First-principles data

According to G0W0@r2SCAN, Ag$_{4}$V$_{2}$O$_{7}$ (space group Pbca) (r²SCAN-relaxed geometry) has a calculated bandgap energy of 2.75 eV. At the HSE06+D3 level, hexagonal HfB$_{2}$ shows a c$_{33}$ of 510 GPa, a c$_{44}$ of 306 GPa and a c$_{66}$ of 310 GPa.